DFT results

| formula | method | length of the new titanium–carbon bond in the first reaction product [Å] | Mayer bond order (MBO) of the newly formed Ti–C bond in the first product | Hirshfeld atomic charge of titanium in product 1 [e] | length of the newly formed Al–I bond in the second product [Å] | BO_Mayer(Al–I) of the new bond in product 2 | Hirshfeld charge on Al in the second product [e] |
|---|---|---|---|---|---|---|---|
| gas-phase ligand exchange between Ti(CH3)3I and Al(CH3)3 to form Ti(CH3)4 and Al(CH3)2I | ωB97X-D3(BJ) | 2.06 | 1.09 | 0.56 | 2.47 | 1.13 | 0.53 |